We ran GGA-PBE on orthorhombic TiWB3 [No. 63] and found that its bulk modulus is 294 GPa.
We ran GGA-PBE on rhombohedral GdPt9 [No. 166] and found that its bulk modulus is 205 GPa.
When cubic NaPtCd2 [No. 225] is calculated with r²SCAN, the bulk modulus is 82 GPa.
We ran r2SCAN+rVV10 on monoclinic Ag4PbHgO4 [No. 5] and found that its bulk modulus is 53 GPa.
We ran r²SCAN on BaLuCuS3 [Cmcm] and found that its bulk modulus is 62 GPa.
When hexagonal Cd5Al3B4 [No. 187] is calculated with r²SCAN, the bulk modulus is 66 GPa.
We ran r²SCAN on orthorhombic Ni5ZnGaGe [No. 25] and found that its bulk modulus is 191 GPa.
When orthorhombic TlTaNiS3 [No. 63] is calculated with r2SCAN+rVV10, the bulk modulus is 61 GPa.
When rhombohedral Y2NiIr6 [No. 166] is calculated with r²SCAN, the bulk modulus is 229 GPa.
When cubic LiBaH3 [No. 221] is calculated with r²SCAN, the bulk modulus is 39 GPa.
We ran GGA-PBE on A15 Mo3Os [No. 223] and found that its bulk modulus is 288 GPa.
We ran r²SCAN on Li2Ta2Se3S [P3m1] and found that its bulk modulus is 79 GPa.
We ran r2SCAN+rVV10 on monoclinic RbPO3 [No. 14] and found that its bulk modulus is 33 GPa.
When triclinic NaF2(BF4) [No. 2] is calculated with r²SCAN, the bulk modulus is 22 GPa.
We ran r2SCAN+U on CdCl2-type NiCl2 and found that its bulk modulus is 21 GPa. Experimentally, it has a bulk modulus of 25.3 GPa.
We ran r²SCAN on monoclinic La4YS4Cl [No. 12] and found that its bulk modulus is 79 GPa.
When hexagonal U2Sc [No. 191] is calculated with r²SCAN, the bulk modulus is 65 GPa.
We ran r2SCAN+rVV10 on trigonal Li2SnF6 [No. 162] and found that its bulk modulus is 71 GPa.
We ran r2SCAN+rVV10 on rhombohedral Ba3Gd2Th5As10 [No. 166] and found that its bulk modulus is 74 GPa.
When trigonal Li5Cu2C12 [No. 164] is calculated with GGA-PBE, the bulk modulus is 95 GPa.
When cubic Sc6AlSnB2 [No. 225] is calculated with GGA-PBE, the bulk modulus is 82 GPa.
We ran r²SCAN on tetragonal FeCo3 [No. 123] and found that its bulk modulus is 199 GPa.
We ran GGA-PBE on rhombohedral DyPdPtIn [No. 166] and found that its bulk modulus is 111 GPa.
When cubic Ba2TiTaO6 [No. 225] is calculated with r²SCAN, the bulk modulus is 173 GPa.